First-principles data

Zn₂AlPN₄ (space group I-4, tetragonal) was studied in a search for surface states (r2SCAN), where its calculated reach of empty surface states into the gap equals 0.60 eV, its calculated reach of filled surface states into the gap equals 1.16 eV and its calculated part of the gap that surface states fill equals 1.76 eV.

Within a search for surface states (r2SCAN), AgCd₂InS₄ (space group Cm, monoclinic) is found to have a calculated reach of empty surface states into the gap of 0.00 eV, a calculated reach of filled surface states into the gap of 0.00 eV and a calculated part of the gap that surface states fill of 0.00 eV.

ordered CdTe₀.₈₇₅S₀.₁₂₅ (space group F-43m, cubic) was studied in a search for surface states (r2SCAN+rVV10), where its calculated reach of empty surface states into the gap equals 0.00 eV, its calculated reach of filled surface states into the gap equals 0.00 eV and its calculated part of the gap that surface states fill equals 0.00 eV.

Within a search for surface states (r2SCAN), ordered CdSiAs₀.₅P₁.₅ (space group C2, monoclinic) (remark: may differ on a face or cut of like energy) is found to have a calculated reach of empty surface states into the gap of 0.39 eV, a calculated reach of filled surface states into the gap of 0.00 eV and a calculated part of the gap that surface states fill of 0.39 eV.

Within a search for surface states (r2SCAN+rVV10), Ag₂CdSnTe₃S (space group Cm, monoclinic) (remark: may differ on a face or cut of like energy; a learned potential puts a cut that couldn't be used 0.09 J/m² lower; a narrow gap among heavy atoms, without spin-orbit coupling) is found to have a calculated reach of empty surface states into the gap of 0.00 eV, a calculated reach of filled surface states into the gap of 0.00 eV and a calculated part of the gap that surface states fill of 0.00 eV.

Within a search for surface states (r2SCAN+rVV10), AgIn2AsTe2 (space group I-4m2) (remark: a narrow gap among heavy atoms, without spin-orbit coupling) is found to have a calculated reach of empty surface states into the gap of 0.00 eV, a calculated reach of filled surface states into the gap of 0.00 eV and a calculated part of the gap that surface states fill of 0.00 eV.

PrCuS₂ (space group P2₁/c, monoclinic) was studied in a search for surface states (r2SCAN+rVV10) (remark: may differ on a face or cut of like energy; 4f levels left out), where its calculated reach of empty surface states into the gap equals 0.00 eV, its calculated reach of filled surface states into the gap equals 0.05 eV and its calculated part of the gap that surface states fill equals 0.05 eV.

Within a search for surface states (r2SCAN), 8H-SiC is found to have a calculated reach of empty surface states into the gap of 0.72 eV, a calculated reach of filled surface states into the gap of 0.48 eV and a calculated part of the gap that surface states fill of 1.19 eV.